First-principles data

- Al3BAs3Sb [P3m1], on the lattice of Al3BP3Sb: DFT (r2SCAN) (remark: without LO-TO splitting) highest optical phonon frequency at Γ 586 cm⁻¹
- HgO [P3221], +4.5% biaxial strain in the (11-20) plane: rVV10 (remark: without LO-TO splitting) highest optical phonon frequency at Γ 533 cm⁻¹
- α-VIr [Cmmm], -0.5% uniaxial strain along [100]: hybrid DFT (HSE06) (remark: without LO-TO splitting) highest optical phonon frequency at Γ 397 cm⁻¹
- Be4Se3O [P-43m]: DFT-PBEsol (remark: without LO-TO splitting) highest optical phonon frequency at Γ 645 cm⁻¹
- KZnSH [R3̄m, #166]: DFT-PBEsol (remark: without LO-TO splitting) highest optical phonon frequency at Γ 1659 cm⁻¹
- LaInS₂ [R3̄m, #166]: DFT (LDA) (remark: without LO-TO splitting) highest optical phonon frequency at Γ 237 cm⁻¹
- LuMoO₄Cl [P1̄, #2], (001) in-plane biaxial strain of +2%, no out-of-plane cell relaxation: DFT (r2SCAN) (remark: without LO-TO splitting) highest optical phonon frequency at Γ 946 cm⁻¹
- Ru₂Si [Fm3̄m, #225]: DFT (LDA) (remark: without LO-TO splitting) highest optical phonon frequency at Γ 413 cm⁻¹
- Zn₅Cu₄ [I4/mmm, #139], cell parameters taken from Au₅Cu₄: DFT (r2SCAN) (remark: without LO-TO splitting) highest optical phonon frequency at Γ 139 cm⁻¹
- ordered Ba₀.₂₅Sr₀.₇₅O [Pm3̄m, #221], (001) biaxial strain, ε = -1%: SevenNet-0 (machine-learned potential) (remark: without LO-TO splitting) highest optical phonon frequency at Γ 289 cm⁻¹
- HfMnAu₄ [C2/m, #12]: PET-OMat-S (machine-learned potential) (remark: without LO-TO splitting) highest optical phonon frequency at Γ 178 cm⁻¹
- Mg4GeSe5 [I4/m]: hybrid DFT (HSE06) (remark: doubtful: the cell's symmetry or starting geometry may have kept it from a lower structure; without LO-TO splitting) highest optical phonon frequency at Γ 235 cm⁻¹